Relaxed structures from a DFT study of interstitial H near the interface of Si3N4 on Si(111)

They can include metastable forms and reference structures, such as a clean host or a free molecule. Learned potentials proposed many of the starting structures, and made any amorphous part.

A periodic cell (H51N166Si344, charge -1), relaxed in HSE06:
561
Lattice="11.5491 13.3358 0 -11.5491 13.3358 0 -0.9832 0.6514 26.3475" pbc="T T T"
Si -4.155 19.902 0.437
Si 1.616 3.395 0.498
Si -4.115 6.503 0.462
Si -0.392 6.696 0.468
Si 1.544 16.589 0.488
Si -0.403 20.034 0.472
Si 3.625 6.922 0.572
Si 3.599 20.241 0.588
Si -5.859 10.194 0.715
Si 1.824 10.172 0.676
Si 5.715 10.215 0.725
Si -8.047 13.52 0.75
Si 11.239 13.661 0.737
Si -6.274 16.933 0.68
Si 5.254 16.942 0.703
Si 1.79 23.522 0.653
Si -0.06 13.395 0.827
Si 3.612 13.492 0.789
Si -2.223 10.21 0.921
Si -2.208 23.574 0.929
Si -2.204 3.4 1.004
Si -2.259 16.782 0.983
Si -4.013 13.494 1.095
Si 1.631 18.95 1.145
Si 1.653 5.692 1.186
Si -0.21 9.006 1.247
Si 7.536 13.545 1.161
Si -0.214 22.339 1.267
Si -4.067 8.838 1.389
Si 7.493 8.868 1.411
Si -7.865 9.092 1.459
Si 3.718 9.087 1.461
Si -9.956 12.401 1.49
Si -6.052 12.405 1.535
Si -6.101 19.087 1.524
Si 5.448 19.094 1.538
Si -2.21 5.677 1.596
Si 5.548 12.396 1.594
Si -0.309 15.623 1.599
Si -8.056 15.717 1.553
Si 3.483 15.691 1.564
Si -4.289 15.79 1.611
Si 7.26 15.831 1.617
Si -2.238 19.037 1.598
Si -0.22 2.424 1.72
Si 1.769 12.311 1.682
Si -2.056 12.394 1.76
Si 9.464 12.425 1.803
Si 1.671 18.998 3.639
Si 1.685 5.691 3.668
Si -0.203 9.011 3.709
Si -0.207 22.349 3.72
Si -4.091 8.972 3.79
Si 3.669 9.041 3.827
Si 7.468 8.98 3.811
Si 3.644 22.381 3.816
Si -2.185 5.716 3.934
Si -9.897 12.395 3.862
Si -6.043 12.403 3.878
Si 5.533 12.399 3.929
Si -7.973 15.719 3.902
Si -4.142 15.735 3.943
Si -0.249 15.676 3.93
Si 3.568 15.711 3.909
Si -6.018 19.072 3.887
Si -2.19 19.061 3.931
Si 5.519 19.076 3.897
Si -0.23 2.385 4.028
Si 1.756 12.335 3.997
Si -2.101 12.374 4.045
Si 7.4 15.757 3.952
Si 9.455 12.389 4.086
Si 1.713 7.904 4.537
Si 1.704 21.218 4.522
Si 3.583 4.614 4.627
Si -2.131 7.953 4.62
Si -4.101 11.24 4.592
Si 7.463 11.243 4.627
Si -7.956 11.267 4.607
Si -0.228 17.923 4.609
Si 3.572 17.943 4.626
Si -2.129 21.287 4.635
Si -0.218 4.633 4.654
Si -6.013 7.949 4.678
Si 5.549 7.939 4.687
Si -0.183 11.203 4.683
Si 3.667 11.226 4.712
Si -9.86 14.593 4.739
Si -6.048 14.615 4.706
Si -2.197 14.616 4.735
Si 1.678 14.581 4.732
Si 5.502 14.622 4.72
Si -4.113 17.947 4.707
Si 7.432 17.962 4.721
Si -0.189 24.543 4.689
Si 9.348 14.64 4.751
Si 1.706 7.905 6.931
Si 1.702 21.23 6.919
Si -0.247 4.609 7.019
Si -6.027 7.949 7.03
Si -2.161 7.94 6.984
Si 5.533 7.945 7.04
Si 3.642 11.249 7.028
Si -7.946 11.269 6.951
Si -4.127 11.269 6.967
Si -0.225 11.26 7.022
Si 7.437 11.27 6.997
Si -7.95 17.932 7.016
Si -0.249 17.922 6.987
Si 3.592 17.929 7.016
Si -2.155 21.273 6.994
Si -0.217 24.601 7.028
Si -4.099 4.615 7.062
Si -9.86 14.606 7.085
Si -6.029 14.616 7.055
Si -2.2 14.604 7.083
Si 1.681 14.609 7.079
Si 5.522 14.621 7.067
Si 9.349 14.617 7.099
Si -4.094 17.941 7.051
Si 1.703 10.137 7.725
Si -2.187 10.171 7.718
Si -0.222 20.14 7.745
Si -2.174 23.504 7.726
Si 1.705 23.466 7.712
Si 1.665 3.51 7.847
Si -4.102 6.84 7.795
Si -0.225 6.827 7.76
Si 3.616 6.804 7.802
Si -6.039 10.181 7.798
Si 5.541 10.165 7.846
Si -11.798 13.51 7.841
Si -7.93 13.464 7.796
Si -0.251 13.504 7.838
Si 3.618 13.47 7.804
Si 1.661 16.84 7.85
Si 3.612 20.136 7.799
Si -4.095 20.165 7.794
Si -2.179 3.498 7.867
Si -4.132 13.48 7.859
Si 7.42 13.486 7.873
Si -6.007 16.841 7.856
Si -2.177 16.819 7.854
Si 5.538 16.845 7.864
Si -2.196 10.175 10.039
Si 1.693 10.172 10.046
Si -2.186 23.506 10.045
Si 1.698 23.503 10.035
Si -4.129 6.825 10.144
Si -0.23 6.816 10.107
Si -7.915 13.456 10.127
Si 3.634 13.464 10.137
Si -0.225 20.137 10.095
Si -4.123 20.155 10.141
Si -2.198 3.474 10.243
Si 1.65 3.517 10.223
Si 3.63 6.78 10.17
Si -6.049 10.182 10.161
Si 5.518 10.174 10.196
Si -11.796 13.546 10.211
Si -0.25 13.544 10.208
Si -5.976 16.84 10.241
Si -2.195 16.8 10.233
Si 1.648 16.848 10.227
Si 3.629 20.111 10.169
Si -4.145 13.475 10.254
Si 7.408 13.48 10.265
Si 5.572 16.842 10.25
Si -0.249 9.074 10.723
Si -0.241 22.397 10.709
Si 3.566 9.018 10.841
Si -4.099 9.061 10.842
Si -7.934 15.69 10.824
Si 3.615 15.695 10.844
Si 3.566 22.351 10.836
Si -2.188 5.735 10.874
Si -9.849 12.384 10.872
Si -2.171 12.364 10.885
Si 1.697 12.39 10.877
Si 9.382 12.361 10.883
Si -2.183 19.06 10.865
Si -4.084 22.386 10.855
Si 1.685 5.754 11.009
Si 1.689 19.081 11.013
Si -0.271 2.439 11.117
Si -6.072 12.356 11.11
Si 5.48 12.36 11.117
Si -0.272 15.768 11.122
Si -5.993 19.055 11.102
Si 5.553 19.054 11.111
Si -4.097 15.676 11.156
Si 7.453 15.682 11.167
Si -0.287 9.086 13.01
Si -0.281 22.404 12.996
Si -7.948 15.692 13.119
Si 3.607 15.694 13.143
Si 3.471 22.372 13.149
Si -2.198 5.805 13.194
Si 3.47 9.047 13.152
Si -4.158 9.08 13.159
Si -2.175 12.346 13.208
Si 9.382 12.34 13.203
Si -9.878 12.444 13.208
Si 1.664 12.454 13.212
Si -2.193 19.128 13.183
Si -4.149 22.41 13.168
Si 1.768 5.815 13.397
Si 1.771 19.13 13.403
Si -6.155 12.318 13.547
Si -5.954 19.071 13.544
Si -0.296 2.572 13.551
Si 5.4 12.324 13.552
Si -4.083 15.638 13.633
Si 7.473 15.641 13.644
Si -0.297 15.897 13.562
Si 5.592 19.066 13.557
Si -2.19 8.047 13.881
Si -0.206 11.261 13.896
Si -2.184 21.368 13.874
Si -0.199 24.579 13.879
Si -6.118 8.085 14
Si 5.429 8.092 13.999
Si -4.105 11.249 14.014
Si 7.449 11.247 14.014
Si -9.882 14.7 14.019
Si 1.673 14.701 14.038
Si 1.521 8.073 14.081
Si -7.909 17.824 14.069
Si 3.642 17.816 14.112
Si 1.523 21.387 14.071
Si -0.256 5.042 14.209
Si -8.162 11.11 14.173
Si 3.384 11.128 14.166
Si -0.257 18.358 14.206
Si -3.915 4.656 14.343
Si -2.022 14.399 14.303
Si 9.539 14.399 14.288
Si -6.234 14.555 14.327
Si 5.326 14.554 14.344
Si -3.916 17.985 14.325
H -3.925 11.054 15.484
H 7.634 11.055 15.484
N -1.88 8.226 15.599
N -6.17 8.684 15.623
N 5.373 8.701 15.619
N 0.138 11.236 15.634
N -1.873 21.54 15.59
N 0.149 24.544 15.616
N -9.592 14.788 15.725
N 1.972 14.779 15.742
N -8.023 17.225 15.671
N 3.526 17.221 15.717
N -0.551 5.885 15.818
N 1.028 8.446 15.799
N -8.552 10.434 15.809
N 2.993 10.468 15.806
N 9.855 13.58 15.844
H -4.446 15.463 15.796
H 7.108 15.492 15.802
N -0.553 19.192 15.816
N 1.03 21.75 15.789
N -1.719 13.588 15.867
N -3.464 4.815 16.036
H -2.195 9.116 15.969
N -3.461 18.128 16.018
H -2.181 22.432 15.961
N -6.773 14.58 16.051
N 4.794 14.577 16.071
H -5.418 8.341 16.213
H 6.126 8.365 16.214
Si -0.431 7.63 16.318
Si 1.323 10.122 16.325
Si -8.209 15.59 16.29
Si 3.353 15.576 16.322
Si -0.429 20.934 16.309
Si 1.324 23.423 16.312
H -10.011 14.119 16.373
H 1.532 14.125 16.392
Si -1.84 5.025 16.64
Si -7.253 9.553 16.631
Si 4.296 9.589 16.617
Si -1.843 18.337 16.637
Si -0.579 25.724 16.644
H -0.295 3.209 16.667
Si -0.597 12.405 16.674
H -0.303 16.516 16.689
N -1.271 3.408 16.847
N -4.395 15.573 16.806
N 7.168 15.593 16.812
N -1.275 16.724 16.87
Si -2.802 13.373 17.208
Si 8.78 13.37 17.191
Si -4.453 17.271 17.244
N -4.523 13.01 17.266
N 7.059 13.023 17.255
Si 7.104 17.285 17.269
Si -7.532 17.742 17.26
Si 4.02 17.72 17.316
Si -5.621 14.487 17.367
Si 5.958 14.496 17.379
H 3.217 7.655 17.505
H -3.367 7.903 17.539
N -5.925 17.948 17.482
N 5.628 17.949 17.517
H 3.212 20.948 17.52
H -3.369 21.228 17.521
H 1.993 5.466 17.631
H -8.043 12.391 17.569
H 3.519 12.434 17.564
N -6.337 10.551 17.681
N 5.224 10.586 17.661
N -1.894 11.922 17.677
N -10.892 13.037 17.714
N 0.639 13.067 17.739
H 1.973 18.701 17.735
N -1.871 25.249 17.653
N 3.646 8.534 17.783
N 3.658 21.818 17.793
N -8.303 16.231 17.866
N 3.27 16.188 17.908
N 2.928 5.553 18.01
N -0.71 8.18 18.049
N 0.992 10.421 18.026
Si -4.951 11.5 18.034
Si 6.626 11.512 18.015
N -0.71 21.476 18.036
N 0.989 23.709 18.011
N 2.909 18.823 18.1
N -1.993 19.152 18.148
N -1.978 5.834 18.154
H -11.25 13.856 18.197
H 0.289 13.891 18.22
Si -1.896 2.729 18.281
Si -1.924 16.06 18.3
Si -2.276 7.459 18.399
N -2.187 14.387 18.45
N 9.414 14.386 18.421
Si -2.285 20.778 18.386
N -3.708 10.365 18.533
N 7.864 10.37 18.508
N -8.341 12.128 18.501
N 3.227 12.169 18.497
N -3.364 3.626 18.641
N -3.39 16.969 18.627
Si -10.003 11.904 18.696
Si 1.562 11.954 18.714
H -1.494 5.391 18.926
H -1.508 18.714 18.921
Si 0.084 9.364 19.047
N -6.458 14.763 18.988
N 5.152 14.768 19.018
Si 0.089 22.649 19.033
H 0.174 3.517 19.14
Si -2.323 11.227 19.149
Si -2.291 24.551 19.125
Si -7.109 11.134 19.182
Si 4.464 11.172 19.166
H 0.12 16.853 19.213
Si -7.131 8.356 19.311
Si 4.428 8.408 19.287
N -5.429 21.481 19.335
N -0.588 2.919 19.422
N -5.434 8.106 19.384
Si -7.811 15.913 19.43
N -5.683 12.059 19.471
N 5.907 12.069 19.458
H -4.258 14.422 19.526
H 7.361 14.429 19.504
Si 3.769 15.875 19.476
N -0.643 16.244 19.469
Si 3.054 5.606 19.721
Si -4.22 9.255 19.677
Si -4.205 22.608 19.657
Si 3.071 18.867 19.814
Si 8.711 14.012 19.931
H -9.883 14.97 19.892
H 1.652 15.027 19.947
N -3.077 7.792 19.994
N -1.208 10.18 20.014
Si -2.906 14.017 19.952
N -3.091 21.125 19.979
N -1.197 23.48 19.989
N 3.696 7.148 20.128
Si -6.028 13.572 20.14
Si -3.797 17.545 20.149
Si -3.746 4.181 20.179
Si 5.623 13.581 20.156
N -7.526 17.523 20.247
N 3.678 20.439 20.158
N -4.929 5.415 20.302
N -7.439 9.793 20.268
N 4.13 9.835 20.258
N -2.987 12.34 20.317
N 8.622 12.334 20.297
N 4.089 17.47 20.294
N -4.977 18.786 20.276
N 1.182 9.03 20.36
N -10.065 11.92 20.425
N 1.534 11.995 20.447
Si -4.751 20.383 20.446
N 1.174 22.287 20.35
N 1.517 6.137 20.528
Si -4.714 7.016 20.482
N -9.13 15.341 20.463
N 2.439 15.317 20.519
N 1.542 19.36 20.672
Si 2.202 7.716 20.831
H -2.474 7.908 20.813
H -2.49 21.227 20.802
N -2.253 4.534 20.94
N -2.319 17.88 20.95
Si 2.181 20.972 20.867
Si -1.156 3.177 20.996
Si -1.248 16.5 21.03
N 9.2 15.164 21.141
N -4.86 16.584 21.122
N -4.353 9.938 21.212
N 7.211 9.953 21.194
N -7.231 12.917 21.224
N -2.466 15.172 21.174
N 6.792 16.569 21.229
Si 5.526 17.745 21.24
Si -6.087 17.778 21.192
N 4.428 12.95 21.26
Si 1.365 10.52 21.376
Si 1.362 23.776 21.36
N -5.062 13.996 21.534
N 6.646 13.972 21.532
Si -8.827 12.488 21.6
Si 2.816 12.526 21.622
Si -3.823 11.548 21.711
Si 7.772 11.557 21.698
N 0.349 3.931 21.79
Si -1.335 10.128 21.796
Si -1.322 23.424 21.768
Si 0.665 5.599 21.9
Si -4.07 15.332 21.918
N 0.245 17.155 21.918
Si -7.79 9.628 22.037
Si 3.774 9.669 22.031
Si 7.647 15.304 21.963
Si 0.692 18.799 22.054
N -5.1 20.734 22.099
N -5.004 7.362 22.151
Si -9.526 15.321 22.172
Si 2.064 15.28 22.245
N -8.819 10.918 22.33
N 2.749 10.951 22.333
N 2.737 8.277 22.377
N 2.711 21.58 22.391
Si -2.108 5.059 22.528
N -0.836 6.234 22.517
Si -4.94 8.984 22.549
N 0.152 10.47 22.524
Si -6.119 13.114 22.531
Si -2.15 18.42 22.534
Si -4.955 22.345 22.525
N 0.158 23.753 22.512
N -2.439 11.189 22.598
Si 5.563 13.148 22.55
N -0.825 19.519 22.569
N -2.401 24.497 22.579
N -9.192 13.687 22.709
N -1.923 22.027 22.734
N -1.936 8.727 22.77
N 2.532 13.685 22.785
N -6.378 18.306 22.868
N 5.222 18.332 22.872
N -5.047 11.899 22.981
N 6.584 11.897 23
H 2.602 5.517 23.108
N -6.472 9.546 23.062
N 5.085 9.601 23.061
N 0.592 15.079 23.216
N -10.979 15.276 23.187
N -8.277 16.038 23.228
N 3.339 16.05 23.247
N -3.475 5.532 23.328
N 1.682 5.914 23.28
N -3.525 18.978 23.295
N -1.584 3.652 23.419
Si -5.076 6.119 23.393
N -1.752 16.966 23.437
N 1.752 19.178 23.382
Si -5.159 19.508 23.354
Si 0.108 3.552 23.498
N -4.036 15.425 23.606
Si -0.096 16.585 23.572
Si -1.063 7.502 23.654
N 7.844 15.275 23.659
Si -1.045 20.826 23.651
Si 1.97 7.572 23.778
Si -2.638 9.958 23.804
Si 2.003 20.849 23.797
Si -2.626 23.253 23.769
N -6.694 13.866 23.959
N 5.079 13.947 23.968
Si -8.332 14.406 23.987
Si 3.434 14.443 24.012
Si -7.228 17.195 24.008
Si 4.371 17.234 23.988
N 0.425 8.238 24.133
N -4.26 9.558 24.074
Si -5.613 10.664 24.064
Si 5.977 10.68 24.069
N 0.448 21.544 24.143
N -4.246 22.88 24.053
Si 0.2 9.98 24.189
H 1.655 18.586 24.204
Si 0.203 23.275 24.175
Si -5.361 14.833 24.547
Si -2.409 2.701 24.596
Si 6.402 14.925 24.561
Si -2.87 16.316 24.554
N -1.367 10.228 24.912
Si 0.761 14.745 24.939
Si -10.983 15.06 24.895
N 5.59 16.355 24.869
N -1.37 23.501 24.897
Si -3.18 5.72 25.009
H 3.891 8.025 24.969
H -9.507 11.174 24.973
H 2.009 11.276 24.969
N -6.167 16.242 24.992
Si -3.302 19.27 24.976
H 3.904 21.351 25.006
N -1.854 6.89 25.134
N -4.914 19.985 25.081
N -1.903 20.318 25.133
N 0.639 3.5 25.166
N -4.805 6.46 25.159
N 2.965 7.666 25.173
H -6.616 12.24 25.226
H 4.999 12.278 25.241
N 0.528 16.608 25.187
H 6.233 17.046 25.248
N 2.976 20.993 25.203
N 1.173 10.81 25.292
H -1.376 11.185 25.258
H -8.114 19.009 25.312
H 3.516 19.012 25.313
N 1.138 24.167 25.268
H -1.411 24.432 25.292
N -1.197 1.49 25.361
N -6.509 11.237 25.374
N 5.118 11.278 25.396
N -9.424 14.318 25.366
N 2.435 14.31 25.399
H -2.232 15.36 25.449
H -5.476 16.896 25.36
N -7.697 18.089 25.383
N 3.863 18.063 25.395
H -3.697 13.608 25.538
N -2.996 4.057 25.607
H 7.707 13.398 25.604
N -0.465 13.88 25.61
N -3.292 17.65 25.59
H -3.42 11.238 25.838
H 8.16 11.272 25.841
N -4.595 14.004 25.77
N 7.122 14.177 25.876
